formula	symmetry	system	method	largest long-lived d-shell local moment in the paramagnetic state [μB]	instantaneous d-shell moment (maximum over sites) [μB]
Ni2Fe	P-62m	(10-10) facet, 5.9 Å film	PBEsol+DMFT	2.641	2.818